Computed values

According to r²SCAN, AgInSn3 [C2/m] has an interband ε_2 at 3 eV of 9.7 and an interband ε_2 at 5 eV of 2.4.
At the r²SCAN level, BaRu4As12 [Im-3] shows an interband ε_2 at 3 eV of 23 and an interband ε_2 at 5 eV of 13.
According to r²SCAN, HfAsS [Immm] has an interband ε_2 at 0.5 eV of 17, an interband ε_2 at 0.75 eV of 9.8, an interband ε_2 at 1 eV of 9.0, an interband ε_2 at 1.25 eV of 8.0, an interband ε_2 at 1.5 eV of 8.1 and an interband ε_2 at 2 eV of 17.
According to r²SCAN, Au5Sb [P4/mmm] has an interband ε_2 at 0.5 eV of 61, an interband ε_2 at 0.75 eV of 77, an interband ε_2 at 1 eV of 66, an interband ε_2 at 1.25 eV of 45, an interband ε_2 at 1.5 eV of 29 and an interband ε_2 at 2 eV of 22.
According to r²SCAN, Sr2Pt4Zn3Ge [P-4m2] has an interband ε_2 at 3 eV of 9.3 and an interband ε_2 at 5 eV of 4.8.
According to r²SCAN, uranium palladium silicide (UPd₂Si₂) [I4/mmm] has an interband ε_2 at 0.5 eV of 77, an interband ε_2 at 0.75 eV of 46, an interband ε_2 at 1 eV of 32, an interband ε_2 at 1.25 eV of 24, an interband ε_2 at 1.5 eV of 21 and an interband ε_2 at 2 eV of 16.
At the r²SCAN level, V₂ZnC MAX phase shows an interband ε_2 at 3 eV of 15 and an interband ε_2 at 5 eV of 9.0.
According to r²SCAN, intermetallic CaAg₄In₂ [R-3m] has an interband ε_2 at 3 eV of 6.3 and an interband ε_2 at 5 eV of 4.3.
According to r²SCAN, Y₆As₃P₂S [C2/m] has an interband ε_2 at 3 eV of 8.3 and an interband ε_2 at 5 eV of 8.7.
According to r²SCAN, intermetallic YZrIn₂ [P4/mmm] has an interband ε_2 at 0.5 eV of 33, an interband ε_2 at 0.75 eV of 26, an interband ε_2 at 1 eV of 17, an interband ε_2 at 1.25 eV of 17, an interband ε_2 at 1.5 eV of 15 and an interband ε_2 at 2 eV of 18.
At the r²SCAN level, intermetallic CaY₂Ag₃ [P4/mmm] shows an interband ε_2 at 0.5 eV of 64, an interband ε_2 at 0.75 eV of 43, an interband ε_2 at 1 eV of 17, an interband ε_2 at 1.25 eV of 9.6, an interband ε_2 at 1.5 eV of 6.0 and an interband ε_2 at 2 eV of 4.5.
At the r²SCAN level, intermetallic Ba₂Sr₂Mg₃ [R-3m] shows an interband ε_2 at 0.5 eV of 99, an interband ε_2 at 0.75 eV of 42, an interband ε_2 at 1 eV of 19, an interband ε_2 at 1.25 eV of 12, an interband ε_2 at 1.5 eV of 9.4 and an interband ε_2 at 2 eV of 8.4.
At the r²SCAN level, Sr2PtAuN [P4/mmm] shows an interband ε_2 at 0.5 eV of 28, an interband ε_2 at 0.75 eV of 20, an interband ε_2 at 1 eV of 11, an interband ε_2 at 1.25 eV of 8.5, an interband ε_2 at 1.5 eV of 5.8 and an interband ε_2 at 2 eV of 3.9.
At the r²SCAN level, magnesium copper silicide (MgCu₂Si₂) [I4/mmm] shows an interband ε_2 at 3 eV of 14 and an interband ε_2 at 5 eV of 7.5.
According to r2SCAN+rVV10, cesium palladium telluride (CsPdTe) [C2/m] has an interband ε_2 at 0.5 eV of 0.89, an interband ε_2 at 0.75 eV of 2.6, an interband ε_2 at 1 eV of 3.0, an interband ε_2 at 1.25 eV of 1.7, an interband ε_2 at 1.5 eV of 0.97 and an interband ε_2 at 2 eV of 1.8.
According to r²SCAN, intermetallic CrRh₂Au [P4/mmm] has an interband ε_2 at 3 eV of 17 and an interband ε_2 at 5 eV of 5.3.
At the r2SCAN+rVV10 level, TiH₂Te₂ [C2/m] shows an interband ε_2 at 0.5 eV of 6.3, an interband ε_2 at 0.75 eV of 15, an interband ε_2 at 1 eV of 22, an interband ε_2 at 1.25 eV of 8.5, an interband ε_2 at 1.5 eV of 5.5 and an interband ε_2 at 2 eV of 3.0.
At the r2SCAN+rVV10 level, yttrium aluminum telluride (Y₂AlTe) [Cmcm] shows an interband ε_2 at 3 eV of 6.2 and an interband ε_2 at 5 eV of 8.6.
At the r²SCAN level, intermetallic La₂Au₃ZnIn₄ [P-4m2] shows an interband ε_2 at 3 eV of 12 and an interband ε_2 at 5 eV of 5.8.
According to r²SCAN, Cu12Ge3Si [P4/mmm] has an interband ε_2 at 3 eV of 8.4 and an interband ε_2 at 5 eV of 7.5.
At the r²SCAN level, intermetallic Au₈InGa₂ [C2/m] shows an interband ε_2 at 3 eV of 7.9 and an interband ε_2 at 5 eV of 4.9.
According to r2SCAN+rVV10, neodymium antimonide (NdSb₂) [Cmce] has an interband ε_2 at 3 eV of 14 and an interband ε_2 at 5 eV of 9.7.
At the r²SCAN level, V3Rh2Ir3 [Immm] shows an interband ε_2 at 0.5 eV of 104, an interband ε_2 at 0.75 eV of 67, an interband ε_2 at 1 eV of 54, an interband ε_2 at 1.25 eV of 47, an interband ε_2 at 1.5 eV of 52 and an interband ε_2 at 2 eV of 49.
According to r²SCAN, intermetallic BaPdZn₂ [Cmcm] has an interband ε_2 at 0.5 eV of 54, an interband ε_2 at 0.75 eV of 43, an interband ε_2 at 1 eV of 26, an interband ε_2 at 1.25 eV of 25, an interband ε_2 at 1.5 eV of 21 and an interband ε_2 at 2 eV of 11.